VSrLiF₆ (P3̄1c) by r²SCAN+U → conduction-band density-of-states effective mass 22 mₑ, effective density of states at the conduction band edge at 300 K 2.5e+21 cm^-3, gap to the next-higher conduction band in the same spin channel 0.00 eV, absolute energy difference between the majority- and minority-spin conduction band edges 1.25 eV, mh* (DOS) 25 mₑ, valence-band effective DOS at 300 K 3.1e+21 cm^-3
Na₂U₃O₂₀P₄ (P1̄) by r2SCAN → average Bader volume of Na 8.9 Å^3, average Bader volume of U 14.9 Å^3, average Bader volume of P 2.8 Å^3, average Bader volume of O 16.7 Å^3
AlNiV (Cmcm) by r2SCAN → heat of formation -0.45 eV/atom
CaGa6 (P4/mmm) by r2SCAN → hyperbolic window width 0.00 eV, ⟨ε2^inter⟩ (800–2500 nm) 24
Tm₂TbTl₃Se₆ (C2/m) by r²SCAN+rVV10 → occupied Se 4p band centre relative to the VBM -2.77 eV
RaLa2Fe2O7 (I4/mmm) by r²SCAN+U → absolute value of the spin moment μS at the Fe site (SOC included) 3.89 μ_B
Bi₂Y₃As (P3̄m1) by r²SCAN+rVV10 → number of electrons in occupied 4d states per Y atom 1.9, number of electrons in occupied 6s states per Bi atom 1.6, normalized first moment of the occupied Bi 6s projected density of states about EF -10.73 eV, number of electrons in occupied 6p states per Bi atom 3.9, normalized first moment of the occupied Bi 6p projected density of states about EF -2.18 eV, number of electrons in occupied 4s states per As atom 1.5
Pt₂RhFe (P4/mmm) by r2SCAN → magnetic moment 1.17 Bohr magnetons per atom
Zn₄Ni₁₅Zr (P4/mmm) by r2SCAN → principal EFG component Vzz at the Zr site 0.01 ×10²¹ V/m²
GaScMnS₄ (Pnma) by r2SCAN → magnitude of the Sc quadrupole coupling constant 6.22 MHz, highest nuclear quadrupole resonance frequency of scandium 1.22 MHz, principal EFG component Vzz at the Ga site -3.02 ×10²¹ V/m², EFG asymmetry (Ga) 0.10, magnitude of the Ga quadrupole coupling constant 12.5 MHz, highest nuclear quadrupole resonance frequency of gallium 6.25 MHz
La5CS4 (I4/m) by r2SCAN → principal EFG component Vzz at the C site 1.32 ×10²¹ V/m², EFG asymmetry (C) 0.00, principal EFG component Vzz at the S site 1.12 ×10²¹ V/m², EFG asymmetry (S) 0.53, magnitude of the S quadrupole coupling constant 1.87 MHz, highest nuclear quadrupole resonance frequency of sulfur 0.980 MHz
HfZn2 (P63/mmc) by r2SCAN → magnitude of the Zn quadrupole coupling constant 10.8 MHz, highest nuclear quadrupole resonance frequency of zinc 3.25 MHz